Calculated properties

When tribarium silicate (Ba3SiO5) in I4/mcm is calculated with r²SCAN+rVV10, the mean electron mass is 1.76 electron masses.

When a (010) slab of CaI3In in Cmcm is calculated with the study of adsorption in HSE06 (starting from r²SCAN+rVV10's structures), the adsorption energy of H by HSE06 is 1.37 eV.

When CuMgO4V in Cmcm is calculated with DFT (r2SCAN), the shear modulus is 54 GPa and the Young's modulus is 142 GPa.

We ran r²SCAN+rVV10 on BaO4Pb3 in P-62c and found that its density is 8.42 g/cm³, its energy above competing phases is -13 meV/atom and its cohesive energy is 4.58 eV/atom.